First-principles data

Calculations on Sn-O bond breaking by F⁻(aq) in SnO2 modeled as a Sn(OH)3-OSn(OH)3 cluster (2 further explicit waters, etchant at 1 mol/L, an alternative to the lowest path found, a path on which the metal first binds the new group) with ωB97M-V/C-PCM//B3LYP-D4 (remark: this method missed its lab check; the metal has fewer neighbors than in many solids, so may react far more easily than its film; the metal may hold too few waters; ωB97M-V's barriers on metals are below measured ones; forms with a further bridge, which can be much lower, were left out) yield a Gibbs energy of activation at 25 °C taken as the largest increase from the reactants or any preceding minimum of 48.9 kJ mol⁻¹.

With PBEsol, we obtain for the band of the symmetric C-H stretch of CH2 bonded to C and Ru (2 modes per cell) at the reacting site after the step O-H* + Ru(EtCp)(dmpd) → O-Ru(dmpd)* + EtCpH (dmpd = 2,4-dimethylpentadienyl) on α-cristobalite SiO2(101) with 4.9 single silanols per nm² (1.6 nm² cell) (remark: such values missed their lab check in r2SCAN+rVV10; the product may have lower forms) a harmonic vibrational frequency (intensity-weighted average) of 2994 cm⁻¹.

Calculations on a Zn atom (bonded to 4 O at 1.85 to 2.19 Å) in amorphous indium-zinc oxide (1:3 In:Zn) (defect-free, quenched sample 6) with r²SCAN with semicore states (remark: such values missed their lab check; a learned potential made the glass; the sign means little, as η is near 1) yield a ⁶⁷Zn C_Q of -29.2 MHz.

With r²SCAN+rVV10, we obtain for the reaction HCl(g) → HCl(surface, split or whole) on HCl-covered Cu2O(111) (14.5 HCl/nm², initially bare) (1.24 nm² cell) (remark: not checked against measurements; a rebuilt layer, which a real surface needn't reach) a mean reaction energy between zero coverage and this coverage of -1.27 eV and a mean differential reaction energy over the coverage step from 9.7 per nm² to this coverage of -0.97 eV.

Calculations on SiH2I* on Si-terminated NbSi2(10-12) precovered by N(CH3)2* at 3.9 nm⁻² (1.53 nm² cell) with r²SCAN+rVV10//rev-vdW-DF2 (remark: the same calculation in rev-vdW-DF2 missed its lab check on clean surfaces; the layer rearranges into a higher form than its reference, and a lower one may exist; a bond is so stretched that an adsorbate may be little more than its pieces) yield an adsorption energy difference from the bare surface (positive if weaker) of 0.61 eV.

With r2SCAN, we obtain for a Zn atom (bonded to 4 O; to 3 O without the defect; 2.72 Å from the defect) at an O vacancy holding two H (charge +2; as one H on metal and a hydroxyl; the missing O was bonded to 2 Ga and 1 Zn; nearest metals Ga at 1.7 Å, Zn at 2.1 Å, Ga at 2.9 Å, Ga at 3.1 Å and Zn at 3.3 Å) in amorphous indium gallium zinc oxide with an atomic ratio of In:Ga:Zn = 1:2:1 (remark: not checked against measurements; a learned potential made the glass; includes a lasting rearrangement of the glass; without the cell's charged background, about 0.2 eV higher per unit of positive charge; with the core hole its sign may differ) an initial-state Zn 1s core-level shift (CLS) from the mean Zn binding energy in the defect-free film of -0.27 eV and an initial-state ΔBE(Zn 1s) vs. the same atom without the defect of -0.45 eV.

With optB86b-vdW on r²SCAN geometries, we obtain for Cr incorporated on the Si sublattice in titanium monosilicide (Pnma, #62) (remark: not checked against measurements) a defect formation energy of dissolved Cr, chemical potentials fixed by bulk Cr and bulk Si of 2.39 eV.

With LAK on r²SCAN geometries, we obtain for a Ga atom (neighbours O at 1.86, 1.94, 1.98 and 2.03 Å; H at 1.86 Å; nearest metal Zn at 2.88 Å; 1.86 Å from the defect) with the most spin in its sphere at an O vacancy holding two H (charge +1; as H2; the missing O was bonded to 2 Ga and 2 Zn; nearest metals Ga at 2.2 Å, Ga at 2.3 Å, Zn at 2.3 Å, Zn at 2.4 Å and Zn at 3.4 Å) in amorphous Ga-Zn oxide (Ga:Zn = 2:1) (remark: not checked against measurements; a learned potential made the glass; the isotropic part lacks core polarization; this form is never the stable one in HSE06) a ⁶⁹Ga isotropic HFC constant of 1260 MHz, a ⁶⁹Ga principal hyperfine coupling (smallest in magnitude) of 1211 MHz, a gallium-69 principal hyperfine parameter A of intermediate magnitude of 1216 MHz and a largest-magnitude principal component of the gallium-69 hyperfine interaction of 1355 MHz.